Q: What does HSE06 give for the (001) surface of Ba2PN3 (P-1) (18.8 Å film)?
A: The average nearest-neighbour interatomic distance is 1.986 Å, the geometric slab thickness excluding atomic radii is 17.34 Å and the minimum distance between any two atoms is 1.594 Å.

Task: estimate the PBEsol result for a thin (001)-oriented layer of Sc4TiSb5 (t_film ≈ 14 Å, surface ∥ parent {100}_cubic, outermost Sc → La).
Answer: average nearest-neighbour interatomic distance 2.873 Å, vertical height h between the lowest and highest atoms 13.17 Å and nearest-neighbour distance from a substitution site to the rest of the slab 2.975 Å

Q: What does r2SCAN give for the (010) surface of Ca2PtAu (Amm2) (5.8 Å film)?
A: The average nearest-neighbour interatomic distance is 2.824 Å, the geometric slab thickness excluding atomic radii is 4.024 Å and the minimum distance between any two atoms is 2.738 Å.

Q: What does HSE06 give for SnGeBi2Se5 (0 1 0) (Cm, #8) (thickness t = 5.8 Å)?
A: The average nearest-neighbour interatomic distance is 2.625 Å, the geometric slab thickness excluding atomic radii is 3.070 Å and the minimum distance between any two atoms is 2.504 Å.

Task: estimate the HSE06 result for Mg3V2O8 (0001) (R-3m, #166) (thickness t = 13.7 Å).
Answer: average nearest-neighbour interatomic distance 1.745 Å, geometric slab thickness excluding atomic radii 11.58 Å and minimum distance between any two atoms 1.662 Å

Task: estimate the r2SCAN result for Ag5Al3 (1 0 0) (C2/m, #12) (thickness t = 9.2 Å).
Answer: average nearest-neighbour interatomic distance 2.692 Å, geometric slab thickness excluding atomic radii 8.758 Å and minimum distance between any two atoms 2.651 Å

Q: What does r2SCAN give for the (11-20) surface of PdAu2 (R-3m) (8.5 Å film)?
A: The average nearest-neighbour interatomic distance is 2.746 Å, the geometric slab thickness excluding atomic radii is 7.041 Å and the minimum distance between any two atoms is 2.678 Å.

Q: What does PBEsol give for a thin (001)-oriented layer of Nb8Pd (t_film ≈ 14 Å, surface ∥ parent {110}_cubic, outermost Nb → Ta)?
A: The average nearest-neighbour interatomic distance is 2.751 Å, the vertical height h between the lowest and highest atoms is 11.33 Å and the nearest-neighbour distance from a substitution site to the rest of the slab is 2.726 Å.

Task: estimate the HSE06 result for Li2CdSiS4 (1 0 0) (I-4, #82) (thickness t = 5.6 Å).
Answer: average nearest-neighbour interatomic distance 2.218 Å, geometric slab thickness excluding atomic radii 4.031 Å and minimum distance between any two atoms 2.087 Å

Q: What does r2SCAN give for Ge2C (1 0 0) (I-4m2, #119) (thickness t = 5.2 Å)?
A: The average nearest-neighbour interatomic distance is 2.055 Å, the geometric slab thickness excluding atomic radii is 4.780 Å and the minimum distance between any two atoms is 1.929 Å.

Q: What does r2SCAN give for Ru5Ni3 (11-20) (P-6m2, #187) (thickness t = 4.0 Å)?
A: The average nearest-neighbour interatomic distance is 2.388 Å, the geometric slab thickness excluding atomic radii is 2.455 Å and the minimum distance between any two atoms is 2.287 Å.

Task: estimate the PBEsol result for NiAlNO (1 0 0) (P4/nmm, #129) (thickness t = 7.1 Å).
Answer: average nearest-neighbour interatomic distance 1.858 Å, geometric slab thickness excluding atomic radii 5.614 Å and minimum distance between any two atoms 1.842 Å